{"formula": "tetragonal magnesium cadmium telluride (Mg2CdTe3)", "sg": "P42/mmc, no. 131", "xc": "HSE06", "computed minimum direct energy gap [eV]": 2.37, "crystallographic density D_x [g/cm^3]": 3.54, "decomposition energy (negative if stable) [meV atom⁻¹]": 96}
{"formula": "cubic Tl2GaTi(AsO4)3", "sg": "P213, no. 198", "xc": "r2SCAN", "cell volume per atom [Å³/atom]": 13.9}
{"formula": "monoclinic cobalt nickel arsenide (CoNiAs4)", "sg": "P21/c, no. 14", "xc": "r2SCAN", "net spin moment [Bohr magnetons per atom]": 0.00}
{"formula": "tetragonal scandium hafnium nitride (ScHf2N3)", "sg": "I4/mmm, no. 139", "case": "(001) facet", "xc": "r2SCAN", "surface energy [J/m^2]": 1.55}
{"formula": "orthorhombic Cr6AlSi2B6", "sg": "Cmmm, no. 65", "xc": "r2SCAN", "crystallographic density D_x [g/cm^3]": 5.70, "decomposition energy (negative if stable) [meV atom⁻¹]": 26, "density of states at the Fermi energy [per eV per atom]": 0.26}
{"formula": "tetragonal intermetallic HfTa2Nb4", "sg": "I4/mmm, no. 139", "xc": "r2SCAN with the coupling to phonons", "Sommerfeld constant γ from r2SCAN [mJ/(mol K²)]": 66.74}
{"formula": "Mg3BiN", "sg": "Pm-3m", "case": "temperature: 600, bands: hse06, carriers: holes, doping: 19", "xc": "perturbation theory (r2SCAN)", "optical dielectric constant (AMSET input)": 11.9}
{"formula": "Mg6MnO8", "sg": "Fm-3m", "xc": "HSE06", "computed minimum direct energy gap [eV]": 4.78, "crystallographic density D_x [g/cm^3]": 3.74, "decomposition energy (negative if stable) [meV atom⁻¹]": -13}
{"formula": "tetragonal Li2CaSiTe4", "sg": "I-42m, no. 121", "xc": "r2SCAN+rVV10", "shear modulus [GPa]": 13, "Young's modulus [GPa]": 34}
{"formula": "hexagonal intermetallic SrCo2Al9", "sg": "P6/mmm, no. 191", "case": "(10-11) facet, spin-unpolarized", "xc": "r2SCAN", "surface energy [J/m^2]": 1.49}
{"formula": "orthorhombic sodium silver aluminum telluride (Na4AgAlTe4)", "sg": "Pbca, no. 61", "case": "(111) facet", "xc": "r2SCAN+rVV10", "ionization energy [eV]": 4.19}
{"formula": "BaRh2Ge2", "sg": "I4/mmm", "xc": "PBEsol", "net spin moment [Bohr magnetons per atom]": 0.00}
{"formula": "rhombohedral PdTe (palladium monotelluride)", "sg": "R3m, no. 160", "case": "spin-orbit: if heavy", "xc": "Ziman's formula (on r2SCAN's electron-phonon coupling, with PBEsol's spin-orbit correction)", "(1/ρ)(dρ/dT) of the phonon-limited resistivity at 300 K in r2SCAN with any SOC correction [% per K]": 0.347}
{"formula": "BaCu", "sg": "P63/mmc", "xc": "r2SCAN+rVV10", "bulk modulus B_0 [GPa]": 18}
{"formula": "rhombohedral SbCl3 (antimony trichloride)", "sg": "R-3c, no. 167", "xc": "Meep, on r2SCAN with the gap of HSE06", "wire-grid polarisation extinction ratio for 248 nm light [dB]": 26.5, "wire grid polarizer transmission (248 nm) [%]": 48}
{"formula": "monoclinic PrBO3 (praseodymium borate)", "sg": "C2/c, no. 15", "xc": "HSE06", "remark": "4f moments left out", "net spin moment [Bohr magnetons per atom]": 0.00}
{"formula": "monoclinic CaDyTiTaO4N2", "sg": "Pc, no. 7", "xc": "r2SCAN", "formation energy [eV per atom]": -2.84}
{"formula": "tetragonal intermetallic Sc4Ru2ZnAl", "sg": "P4/mmm, no. 123", "xc": "r2SCAN", "crystallographic density D_x [g/cm^3]": 5.65, "decomposition energy (negative if stable) [meV atom⁻¹]": 53, "cohesive energy per atom [eV per atom]": 4.76, "density of states at the Fermi energy [per eV per atom]": 0.56}
{"formula": "orthorhombic barium palladium antimonide (BaPd4Sb3)", "sg": "Cmcm, no. 63", "xc": "r2SCAN", "crystallographic density D_x [g/cm^3]": 8.04, "decomposition energy (negative if stable) [meV atom⁻¹]": 52, "cohesive energy per atom [eV per atom]": 3.92, "density of states at the Fermi energy [per eV per atom]": 0.40}
{"formula": "tetragonal CuZnAuSiTe4", "sg": "I-4, no. 82", "case": "temperature: 300", "xc": "r2SCAN", "highest principal lattice thermal conductivity (LTC) at 300 K from an r2SCAN phonon BTE calculation [W m⁻¹ K⁻¹]": 1.53, "lattice contribution to the thermal conductivity at 300 K (directional average, single isotope per element, r2SCAN + BTE) [W m⁻¹ K⁻¹]": 1.44, "4-phonon to total scattering rate ratio for heat-carrying modes (phonon BTE, r2SCAN, 300 K) [%]": 25.8, "mean free path above which phonons carry half of the heat at 300 K (Boltzmann transport, r²SCAN) [nm]": 55.4, "aa component of the lattice thermal conductivity tensor at 300 K (BTE with r2SCAN force constants) [W m⁻¹ K⁻¹]": 1.53, "b-axis lattice thermal conductivity at 300 K from the Boltzmann transport equation with r2SCAN [W m⁻¹ K⁻¹]": 1.53}
{"formula": "tetragonal silver copper aluminum telluride (AgCuAl2Te4)", "sg": "I-4, no. 82", "xc": "r2SCAN+rVV10", "cell volume per atom [Å³/atom]": 28.6}
{"formula": "monoclinic hafnium tungsten oxide (Hf4WO11)", "sg": "C2, no. 5", "xc": "HSE06", "computed E_g [eV]": 4.83}
{"formula": "rhombohedral MgGe4Se2", "sg": "R-3m, no. 166", "xc": "r2SCAN+rVV10", "computed minimum direct energy gap [eV]": 0.31}
{"formula": "cubic indium sulfide (In3S4)", "sg": "Fd-3m, no. 227", "xc": "r2SCAN with the coupling to phonons", "γ (r2SCAN, with SOC correction if any) [mJ/(mol K²)]": 12.93}